[DFT (r2SCAN)] Li2Al4NbVN8 (103) (space group P2_1, No. 4): surface energy per unit area = 1.90 J m-2
[r2SCAN+rVV10] pyrite-type CdS2: net magnetization = 0.00 μ_B/atom
[hybrid DFT (HSE06)] NaGeBO3 (space group P6_3, No. 173): optical dielectric constant = 2.42, lowest Γ-point optical vibrational wavenumber = 25 cm⁻¹, maximum phonon frequency ω_max at Γ (with NAC) = 1381 cm⁻¹
[DFT (r2SCAN)] Fe3Co2Ir3 intermetallic (space group R-3m, No. 166): volume = 13.0 Å3/atom
[a symmetry test for piezoelectricity] NaAl3O6H2 (space group R-3m, No. 166): largest squared coupling factor of the longitudinal thickness mode = 0.0 %, maximum longitudinal piezoelectric coefficient d33 = 0.0 pC/N, unsigned longitudinal piezoelectric modulus d in the c direction = 0.0 pC/N, maximum longitudinal piezoelectric stress coefficient = 0.00 C m⁻², maximum effective transverse piezoelectric coefficient e31,f = 0.00 C m⁻², maximum longitudinal piezoelectric voltage coefficient = 0.0 mV m/N
[DFT (r2SCAN)] Pd3PtAl4 intermetallic (space group I4/mmm, No. 139), (114) face: vacuum work function = 4.84 eV
[DFT (r2SCAN)] MoReSi2 (molybdenum rhenium silicide) (space group P2_1, No. 4), (10-2) face: surface energy per unit area = 2.47 J m-2
[DFT (r2SCAN)] LiPdGa2 (space group Fm-3m): net magnetization = 0.00 μ_B/atom
[an optimally tuned hybrid (PBE-based, with a spin-orbit correction)] hexagonal La2O3 (space group P-3m1): theoretical Eg^dir − Eg (optimally tuned hybrid) = 0.13 eV
[hybrid DFT (HSE06)] TlBaLaSi3O9 (space group P-1, No. 2): theoretical Eg^dir = 5.46 eV, theoretical Eg (with SOC) = 5.16 eV
[r2SCANh] Si4C3 (space group I2_13, No. 199) (remark: without LO-TO splitting): top zone-centre optical mode = 876 cm⁻¹
[r2SCAN, with independent particles] Zr6Re2Os (space group Cmcm), gap: HSE06, wavelength: 365, period: 100, width: 30, height: 170: n (film, λ = 365 nm) = 3.28, film k at 365 nm = 3.34
[hybrid DFT (HSE06)] BeB2O4 (space group R-3, No. 148), temperature: 300: HSE06 lattice thermal conductivity κ_lat in the c direction at 300 K from the phonon Boltzmann equation = 132.98 W/(m·K)
[DFT (r2SCAN)] GaAl3N4 (space group Cm): net magnetization = 0.00 μ_B/atom
[r2SCAN with independent particles and G0W0's gap, at long wavelengths] ZnAl2Te4 (zinc aluminum telluride) (space group I-42m, No. 121), gap: G0W0, wavelength: 193, thickness: 500: independent-particle refractive index in the long-wavelength limit = 2.60, long-wavelength birefringence in the independent-particle approximation = 0.021
[r2SCAN+U] Sn2TaMoO6 (space group Fm-3m): theoretical energy gap = 0.68 eV